{"compound": "HgSb2Se2Cl2", "space_group": "C2/m", "system": "+1.6% biaxial strain in the (001) plane", "method": "DFT (PBEsol)", "lowest zone-centre optic mode frequency (negative when imaginary) [cm^-1]": 18.30}
{"compound": "anti-CdI2-type Ti2O", "system": "-1% [1-100] uniaxial strain", "method": "DFT (LDA)", "lowest zone-centre optic mode frequency (negative when imaginary) [cm^-1]": 161.8}